Simulation summary

Within rev-vdW-DF2//r2SCAN+rVV10, the reaction O-Ru(C5H5)* + N2H4 → O-Ru(NHNH2)* + CpH (co-reactant's ligand exchange; following O-H* + RuCp2 → O-Ru(C5H5)* + CpH; the grafted Ru is bonded to one O and one OH of the surface) on alpha-cristobalite SiO2 (101) surface, single silanol coverage 4.9 /nm² (1.63 nm² cell) (remark: r2SCAN+rVV10 missed its lab check on barriers; a spin crossing wasn't calculated) is found to have a barrier height referenced to the adsorbed state of 1.16 eV, an ETS relative to separated reactants of -0.41 eV, a reverse activation energy from an intermediate of 0.64 eV and an overall reaction barrier, maximum energy rise from any state to a subsequent state, including product desorption of 4.04 eV.

Within r2SCAN+rVV10, the etch step (*Si)2SiH2 → the surface without it + SiH2(g) (SiH2 leaving; once the site has reacted with 1 H2) on H-terminated Si(100)-(2×1) (one H per dimer atom) (1.18 nm² cell) (remark: this method missed its lab check on barriers; no saddle was found) is found to have an activation energy of 4.89 eV.